Computed values

PBEsol run on α-cristobalite SiO₂(101) slab bearing 4.9 single silanols (≡Si-OH) per square nanometer of surface, band of the bend of OH bonded to Hf and Si (one mode per cell) at the reacting site after the step O-HfCl(OH)2* + H2O → O-Hf(OH)3* + HCl (earlier: HfCl4 binds at O-H and loses Cl as HCl, then H2O replaces the grafted group's Cl with OH, releasing HCl (twice)), in-plane cell area of 1.6 nm² (remark: not checked against measurements; the product may have lower forms) finished: IR intensity per cell from the dynamic dipole normal to the surface = 27 km/mol